triclinic CdAuO₂ (P1̄, No. 2) / HSEsol (remark: without LO-TO splitting) / top optical phonon: 673 cm⁻¹
monoclinic CdAl₄O₇ (C2/c, No. 15) / r²SCAN0 (remark: without LO-TO splitting) / top optical phonon: 951 cm⁻¹
tetragonal TlGaTe₂ (thallium gallium telluride) (I4/mcm, No. 140) / r²SCAN (remark: without LO-TO splitting) / top optical phonon: 225 cm⁻¹
CsGaS2-mC16 (C2/c) / r²SCAN (remark: without LO-TO splitting) / top optical phonon: 389 cm⁻¹